First-principles data

r2SCAN run on HfZrSbAs [P63mc], neutral V_Sb center, 32-atom simulation cell finished: mean outward shift of the defect site's first shell of neighbours = 0.048 Å, largest shift of a host atom = 0.072 Å
HSE06 run on CuH3NCl [I213], neutral V_Cl center, 48-atom simulation cell finished: calculated gap between filled and empty levels = 1.119 eV, net spin moment of the cell = 1 μB, largest spin moment on one atom = 0.208 μB